- aluminum nitride (AlN), C replacing N paired with Ti replacing Al (CN–TiAl), charge +1, spin 1/2, about C3v symmetry, nucleus: Al with 4 N at 1.89 to 1.90 Å, 4.32 Å from the atom with the most spin, mean of 6 alike: HSE (remark: the isotropic part lacks core polarization) ²⁷Al isotropic hyperfine coupling constant -0.23 MHz, axial part b of the aluminum-27 hyperfine interaction (A∥ = A_iso + 2b) 0.53 MHz
- α-alumina, N replacing O paired with a Cu interstitial defect (N_O–Cu_i), charge +3, spin 3/2, about C1 symmetry, nucleus: Al with 5 O at 1.78 to 2.03 Å, 1 N at 1.99 Å and 1 Cu at 2.28 Å, 1.99 Å from the atom with the most spin: DD-PBE0 on HSE06 geometries (remark: the isotropic part lacks core polarization) ²⁷Al isotropic hyperfine coupling constant -10.5 MHz, axial part b of the aluminum-27 hyperfine interaction (A∥ = A_iso + 2b) 1.06 MHz
- monoclinic hafnium oxide, Al replacing Hf paired with Ta replacing Hf (AlHf–TaHf), charge -1, spin 1/2, about C1 symmetry, nucleus: Al with 6 O at 1.85 to 2.10 Å, part of the defect, 3.76 Å from the atom with the most spin: DD-PBE0 on HSE06 geometries (remark: the isotropic part lacks core polarization) ²⁷Al isotropic hyperfine coupling constant 3.86 MHz, axial part b of the aluminum-27 hyperfine interaction (A∥ = A_iso + 2b) 0.48 MHz
- ordered Hf0.5Zr0.5O2 (Pc), Al replacing Zr paired with Y replacing Zr (AlZr–YZr), polar orthorhombic phase, Hf and Zr in alternate (001) planes, charge -1, spin 1/2, about C1 symmetry, nucleus: Al with 6 O at 1.91 to 2.01 Å, part of the defect, 1.91 Å from the atom with the most spin: DD-PBE0 on HSE06 geometries (remark: this charge is never the stable one; the isotropic part lacks core polarization) ²⁷Al isotropic hyperfine coupling constant -28.4 MHz, axial part b of the aluminum-27 hyperfine interaction (A∥ = A_iso + 2b) 0.95 MHz